Simulation summary

bulk diffusion of Zr in fcc Rh; DFT (PBEsol) (remark: the same calculation in r2SCAN missed its lab check); energy of the substitutional Zr above the most stable state of Zr there 0.00 eV; energy of the pair of substitutional Zr and a vacancy on Rh sites above the most stable state of Zr there 1.87 eV
Zr diffusion along the Σ3 (112)[1-10] symmetric tilt grain boundary in fcc Cu; RPBE (remark: the same calculation in r2SCAN missed its lab check); energy of the substitutional Zr above the most stable state of Zr there 0.00 eV; energy of the pair of substitutional Zr and a vacancy on Cu sites above the most stable state of Zr there 0.33 eV; energy of the Zr interstitial or interstitialcy above the most stable state of Zr there 0.92 eV
Zr diffusion along the bcc Mo Σ5[001](310) STGB; DFT (PBEsol) (remark: the same calculation in r2SCAN missed its lab check); energy of the substitutional Zr above the most stable state of Zr there 0.00 eV; energy of the pair of substitutional Zr and a vacancy on Mo sites above the most stable state of Zr there 1.03 eV; energy of the Zr interstitial or interstitialcy above the most stable state of Zr there 1.98 eV
Zr grain-boundary diffusion in the (10$\bar{1}$1)[1$\bar{2}$10] symmetric tilt GB of HCP Ru; DFT (PBEsol) (remark: the same calculation in r2SCAN missed its lab check); energy of the substitutional Zr above the most stable state of Zr there 0.00 eV; energy of the pair of substitutional Zr and a vacancy on Ru sites above the most stable state of Zr there 1.75 eV